{"formula": "monoclinic Pb7PtI16", "sg": "No. 12", "xc": "rev-vdW-DF2", "mass per unit volume [g/cm³]": 6.08, "decomposition energy (negative if stable) [meV per atom]": 38}
{"formula": "orthorhombic CaSbO2I", "sg": "No. 63", "xc": "r2SCAN meta-GGA", "mass per unit volume [g/cm³]": 5.17, "atomisation energy per atom [eV/atom]": 4.33}
{"formula": "rhombohedral BaSrTe2", "sg": "No. 166", "xc": "r²SCAN+rVV10", "mass per unit volume [g/cm³]": 4.98, "decomposition energy (negative if stable) [meV per atom]": 7, "atomisation energy per atom [eV/atom]": 4.36}
{"formula": "rhombohedral Rh4As3Te2", "sg": "No. 160", "xc": "r2SCAN meta-GGA", "mass per unit volume [g/cm³]": 8.35, "decomposition energy (negative if stable) [meV per atom]": 123, "atomisation energy per atom [eV/atom]": 4.31, "DOS at E_F [per eV per atom]": 0.47}
{"formula": "cubic Th", "sg": "No. 225", "xc": "GGA-PBE", "mass per unit volume [g/cm³]": 12.02, "atomisation energy per atom [eV/atom]": 6.29, "DOS at E_F [per eV per atom]": 1.33, "measured": "density = 11.7 g/cm³ (fcc (α)), cohesive energy = 6.24 eV per atom (standard enthalpy of atomisation)"}
{"formula": "Ti2W4Al2C5", "sg": "R3m", "xc": "r2SCAN meta-GGA", "mass per unit volume [g/cm³]": 10.41, "atomisation energy per atom [eV/atom]": 7.07, "DOS at E_F [per eV per atom]": 0.16}
{"formula": "hexagonal LaPtGa", "sg": "No. 189", "xc": "BEEF-vdW", "mass per unit volume [g/cm³]": 9.92, "DOS at E_F [per eV per atom]": 0.78}
{"formula": "Mo6SbS8", "sg": "R-3", "xc": "r2SCAN meta-GGA", "mass per unit volume [g/cm³]": 5.71, "atomisation energy per atom [eV/atom]": 4.70, "DOS at E_F [per eV per atom]": 0.456}
{"formula": "rhombohedral CaPr2Pt2", "sg": "No. 148", "xc": "r2SCAN meta-GGA", "mass per unit volume [g/cm³]": 8.98, "decomposition energy (negative if stable) [meV per atom]": -4, "DOS at E_F [per eV per atom]": 0.66}
{"formula": "rhombohedral CuMg2O2F", "sg": "No. 166", "xc": "r2SCAN meta-GGA", "mass per unit volume [g/cm³]": 3.44, "atomisation energy per atom [eV/atom]": 4.77}
{"formula": "perovskite CaFeO3", "sg": "No. 62", "xc": "r²SCAN+U", "mass per unit volume [g/cm³]": 4.46, "decomposition energy (negative if stable) [meV per atom]": -18, "DOS at E_F [per eV per atom]": 0.06}
{"formula": "rhombohedral Ac2CuSiH3", "sg": "No. 160", "xc": "r2SCAN meta-GGA", "mass per unit volume [g/cm³]": 7.17, "decomposition energy (negative if stable) [meV per atom]": -3, "atomisation energy per atom [eV/atom]": 3.87, "DOS at E_F [per eV per atom]": 0.16}
{"formula": "orthorhombic TbAcNi2Si4", "sg": "No. 38", "xc": "r2SCAN meta-GGA", "mass per unit volume [g/cm³]": 7.19, "decomposition energy (negative if stable) [meV per atom]": 34, "DOS at E_F [per eV per atom]": 0.38}
{"formula": "tetragonal TiPd", "sg": "No. 123", "case": "no spin", "xc": "r²SCAN+rVV10", "mass per unit volume [g/cm³]": 8.46, "atomisation energy per atom [eV/atom]": 5.20, "DOS at E_F [per eV per atom]": 1.119}
{"formula": "ErCuSb2", "sg": "P4/nmm", "xc": "r2SCAN meta-GGA", "mass per unit volume [g/cm³]": 8.81, "decomposition energy (negative if stable) [meV per atom]": 14, "DOS at E_F [per eV per atom]": 0.30}
{"formula": "NbS3-V", "sg": "P21/m", "xc": "GGA-PBE", "mass per unit volume [g/cm³]": 3.83, "decomposition energy (negative if stable) [meV per atom]": 43, "atomisation energy per atom [eV/atom]": 4.82, "DOS at E_F [per eV per atom]": 0.29, "measured": "NbS3 (distorted ZrSe3 type, P-1): density = 4.143 g/cm³"}